Calculated properties

r2SCAN+rVV10 gives AgLaSSe2Sr [Cmcm] (remark: has imaginary modes) a most imaginary phonon frequency of -8 cm-1, a highest phonon frequency of 263 cm-1 and a highest longitudinal phonon frequency at gamma of 256 cm-1.